Simulation summary

Compound & Symmetry & Case & Theory & Remark & Result \\
\hline
amorphous mixed oxide of indium, gallium and zinc in the atomic proportions 4:1:1 & - & In atom (bonded to 5 O; 3.73 Å from the defect) at an O vacancy (charge +2; the missing O was bonded to 4 In; nearest metals In at 2.0 Å, In at 2.3 Å, In at 2.5 Å, In at 2.6 Å and In at 3.1 Å) & DFT (r2SCAN) & not checked against measurements; a learned potential made the glass; includes a lasting rearrangement of the glass; without the cell's charged background, about 0.2 eV higher per unit of positive charge; with the core hole its sign may differ & In 1s binding energy shift without final-state effects, relative to the In average in the defect-free film 0.30 eV; In 1s binding energy shift in the initial-state approximation, relative to the same atom without the defect 0.32 eV \\
amorphous Ta2O5 & - & one Ne atom, at one cell's lowest site, centred 2.55 Å from the nearest atom of the undisturbed glass, closest contact Ne to O 2.63 Å, at rest & r2SCAN+rVV10 & a learned potential made the glass & highest harmonic vibrational wavenumber of the guest in the rigid glass 160 cm⁻¹; 2nd highest harmonic vibrational wavenumber of the guest in the rigid glass 110 cm⁻¹; 3rd largest harmonic wavenumber of the guest species with the host immobilized 80 cm⁻¹ \\
SiCl$_4$(ads) → SiCl$_3$(ads) + Cl(ads) on Mo$_3$Si(110) (Si termination, Si precoverage 8.9 nm⁻²) & - & simulation cell of 1.35 nm² in the surface plane & optB88-vdW//rev-vdW-DF2 & the same calculation in rev-vdW-DF2 missed its lab check on clean surfaces' barriers & forward barrier E$_a$,fwd, referenced to the adsorbed reactant 1.12 eV; transition-state energy relative to the gas-phase reactant 0.51 eV \\
the reaction OCFO* → CFO* + O* on Cu(111) & - & - & rev-vdW-DF2 & not checked against measurements & reaction energy relative to isolated adsorbed species, without coadsorbate interactions 1.30 eV \\
rutile GeO2 & P42/mnm & Si on Ge's site next to a vacancy of Ge, charge -2, spin 1, about C1 symmetry & r2SCAN on HSE06 geometries & - & combined contribution of all germanium atoms to the net spin magnetisation -0.04 electrons; combined contribution of all oxygen atoms to the net spin magnetisation 2.04 electrons; combined contribution of all silicon atoms to the net spin magnetisation -0.01 electrons \\
Cd on the Al site at the 180° domain boundary on the (11-20) plane in wurtzite AlN & - & armchair inversion domain boundary, supercell charge -1, wall cross-section 107 Å² per defect, wall advancing without bending & r2SCAN+rVV10 & not checked against measurements & intrinsic domain-wall motion barrier (no defect) for the same wall area 2.042 eV \\
interstitial H near the interface of Al2O3 on Ge(001) & - & 4.6 Å into the amorphous Al2O3 from interface 1, the upper (001) face of Ge against Al2O3, bonded to 1 O at charge +1, bonded to 2 Al at charge -1 & HISS & one site in one model; shallow levels aren't counted; includes a wider rearrangement of the stack & stable charge q for E$_V$ ≤ E$_F$ ≤ E$_C$ of Ge 1 e \\
wurtzite AlN & P6$_3$mc & Y substitutional on Al paired with a Zr substitutional on Al, charge 0, spin 1/2, about Cs symmetry, nucleus: Zr with 5 N at 2.05 to 2.72 Å, part of the defect and with the most spin & DD-PBE0 on HSE06 geometries & hardly checked against measurements for such a metal; the orbital term is left out, and may be large; the isotropic part lacks core polarization & anisotropic component (A∥ − A$_{iso}$)/2 of the ⁹¹Zr hyperfine tensor 15.5 MHz \\
amorphous InGaZnO4 of low density (5.53 g/cm³) & - & Zn atom (bonded to 5 O; 2.53 Å from the defect) at interstitial H (charge +1; as a hydroxyl; nearest metals Ga at 2.3 Å, Zn at 2.4 Å, Zn at 2.5 Å, Zn at 2.5 Å and Ga at 2.9 Å) & LAK on r2SCAN geometries & such values missed their lab check; a learned potential made the glass & electric quadrupole interaction constant C_Q(⁶⁷Zn) -21.4 MHz \\
ordered Hf$_{0.5}$Zr$_{0.5}$O$_2$ & Pc & Ta substitutional on Hf paired with interstitial O, polar orthorhombic phase, Hf and Zr in alternate (001) planes, charge -2, spin 1/2, about C1 symmetry, nucleus: O with 1 Ta at 2.03 Å, 1 Hf at 2.12 Å and 1 Zr at 2.18 Å, 2.03 Å from the atom with the most spin & hybrid DFT (HSE06) & - & isotropic part of the ¹⁷O hyperfine tensor 0.42 MHz; uniaxial hyperfine constant b of the oxygen-17 nucleus (A∥ = a + 2b) -4.90 MHz; ¹⁷O quadrupolar coupling constant C$_Q$ 2.47 MHz; nuclear quadrupole coupling asymmetry η 0.33; local spin population from Voronoi analysis 0.045 electrons; net p-electron spin within the atom's projector augmented-wave sphere 0.014 electrons \\
Co & Fm-3m & free-standing [110] NW (diameter 0.87 nm), 14-atom repeat unit & DFT-PBEsol & a lower magnetic state may have been missed & largest atomic moment, m$_{max}$ 1.80 μB; algebraically smallest magnetic moment on any atom (largest moment defined as positive) 1.63 μB; signed sum of atomic magnetic moments in the 14-atom cell 24.00 μB \\
an O vacancy near the interface of amorphous SiO2 on β-Ga2O3(-201) & - & 0.4 Å into the amorphous SiO2 from interface 1, total charge +2, reaction: H in the O vacancy + H on a nearby anion → the vacancy + H2 & hybrid DFT (HSE06) & one path at one site in one model; an end point may not be fully relaxed; the reactants have a lower arrangement; the products have a lower arrangement; not checked against measurements & total-energy change from initial to final state -0.52 eV \\
the aqueous oxidation of the Si-Ge bond of SiH3-GeH3 (a cluster model of SiGe) by H2O2 with HF & - & 3 further explicit waters, etchant at 1 mol/L, its parts already together, multistep oxidation & ωB97M-V/SMD//B3LYP-D4 & this method missed its lab check; in ωB97M-V/SMD it lies below a neighboring minimum, so is no barrier from that side & G$_{rel}$ of the 1st TS (Si–O formation with 4-fold H transfer, 25 °C, separated reactants as reference) 102.7 kJ mol⁻¹ \\
ordered GeSe$_{0.25}$S$_{0.75}$ & P-1 & In substitutional on Ge, ordered alloy, Wyckoff position 2i, coordinated by 3 S at an average distance of 2.44 Å & hybrid DFT (HSE06) & - & shortest In–S bond length, q = +1 2.55 Å; off-center distance of the In dopant, charge state +1 0.53 Å; shortest In–S bond length, q = 0 2.61 Å; off-center distance of the In dopant, charge state 0 0.23 Å; shortest In–S bond length, q = -1 2.75 Å; off-center distance of the In dopant, charge state -1 0.30 Å \\
amorphous In-Ga-Zn oxide (In:Ga:Zn = 1:3:6) & - & O atom (bonded to 1 Ga and 2 Zn; 2.92 Å from the defect) at interstitial H (charge -1; as H on metal; nearest metals Zn at 1.6 Å, Zn at 1.7 Å, Zn at 2.8 Å, Zn at 2.8 Å and Ga at 2.9 Å) & DFT (r2SCAN) & such values missed their lab check; a learned potential made the glass; usually not the lowest form at this charge; includes a lasting rearrangement of the glass & ¹⁷O quadrupolar coupling constant C_Q 3.45 MHz; asymmetry parameter of the nuclear quadrupole interaction 0.34 \\
first transition structure for solution-phase (water) oxidation of the In–P linkage of In(OH)$_2$(H$_2$O)–PH$_2$, a cluster model of InP, by H$_2$O$_2$ & - & 1 further explicit water, etchant at 1 mol/L, multistep oxidation; at this point: P-O forms, O-O breaks and H transfer & B3LYP-D4/C-PCM & - & In–P distance to the leaving group 2.536 Å; abs(ν$_{imag}$) 514 cm⁻¹ \\
anatase TiO2 with 1 Gd for Ti and 1 Ta for Ti in 16 formula units & - & lowest arrangement found, stress-free, space group P1, the ideal anatase cell's axes a ≤ b & DFT-PBEsol & not checked against measurements & cell length a 3.802 Å; unit cell parameter b 3.804 Å; c 9.769 Å; formula-unit volume 35.32 Å^3; maximum angular distortion of the unit cell from 90° 0.5 deg \\
one F atom on freestanding graphene with a di-vacancy & - & at its landing site & r2SCAN+rVV10 & the spin state depends on the k-mesh & total m$_{spin}$ 0.00 μB \\
elementary step CH$_3$OH* → CH$_2$OH* + H* on the Ru(0001) surface precovered by 1.9 chd nm⁻² & - & 1.59 nm² cell, chd: 1,3-cyclohexadiene & optB88-vdW//rev-vdW-DF2 & the same calculation in rev-vdW-DF2 missed its lab check on clean surfaces' barriers; any barrier to entering the layer is left out & transition-state energy relative to the gas-phase reactant 0.15 eV \\
the aqueous cleavage of the Si-O bond of Si(CH2OH)(OH)2-OSiH3 (a cluster model of a low-k film or a silane's monolayer) by H3PO4 & - & 3 further explicit waters, etchant at 1 mol/L, an alternative to the lowest path found, associative path & LC-ωPBE-D3(BJ)/SMD//B3LYP-D4 & this method missed its lab check & largest free energy barrier at 25 °C measured from the reactants or any preceding minimum 71.7 kJ mol⁻¹ \\
Si(111):CH$_3$ (1 ML, atop every top Si) & - & one impact of a neutral 50 eV Ar atom, normal incidence, aimed 0.1 Å from the highest Si atom, on a line passing 0.96 Å from an H 2.3 Å above the top and 0.99 Å from an H 2.3 Å above the top, slab at 0 K & r2SCAN molecular dynamics & one trajectory, not a mean & total kinetic energy of the atoms remaining at the end of the 318 fs trajectory 9.68 eV; net potential energy gained by the end of the 318 fs simulation 26.15 eV; energy lost to the surrounding solid (modeled as damping) by the end of the simulation at 318 fs 13.60 eV \\
gaseous SbMe2(NEt2) & - & name: (diethylamido)dimethylantimony & ωB97M-V without VV10//ωB97X-D3(BJ) & not checked against measurements & mean static electronic polarisability 19.1 Å^3 \\
(OH + H)/Si$_{0.5}$Ge$_{0.5}$(100) (Si–OH and Ge–H on each dimer, alternate sides of the row) & - & N atom (in C8H26N4Sn; bonded to 2 C and Sn; accepting an H bond from O) of reacted Sn(NMe2)4 (turned into C8H26N4Sn (with H2 from the slab, on Ge)), at a coverage of 0.82/nm² & PBEsol ΔSCF on r2SCAN+rVV10 geometries & its lab check passed, but had no case like this; one random arrangement of the alloy; other products may be lower & N 1s core-level binding energy (CLBE, from the surface's pre-adsorption vacuum level, aligned to one measured peak) 403.04 eV \\
gas-phase reaction Hf(CH3O)(MeCp)2(CH3) + Si(O)(OSiH3)2 → Hf(OSi(OSiH3)2(cyclo[C(CH3)CHCHCHCH]))(CH3O)(MeCp)(CH3) & - & second reactant: a molecular model of a silanone, which is an Si=O; surface modeled: silica & ωB97M-V//ωB97X-D3(BJ) & - & Eckart tunnelling correction κ for the highest-energy TS at 100 °C 1; Eckart tunnelling correction κ for the highest-energy TS at 200 °C 1; Eckart tunnelling correction κ for the highest-energy TS at 300 °C 1; Eckart tunnelling correction κ for the highest-energy TS at 400 °C 1 \\